Calculated properties

At the LAK on r2SCAN geometries level, a Zn atom (bonded to 4 O; 3.29 Å from the defect) at an O vacancy (charge 0; the missing O was bonded to 2 In and 2 Ga; nearest metals In at 1.6 Å, Ga at 2.0 Å, Ga at 2.4 Å, In at 2.6 Å and Zn at 2.9 Å) in InGaZnO4 (amorphous) (remark: such values missed their lab check; a learned potential made the glass) shows a quadrupole coupling C_Q of ⁶⁷Zn of -16.8 MHz.